Computed values

PET-MAD-S 1.6 (machine-learned potential) predicts that Li8TeO3 in Pm-3m (remark: doubtful: the cell and its end members may not have kept one structure) has an energy of mixing from Li2O and Li2Te in the Fm-3m structure of 338.6 meV/atom.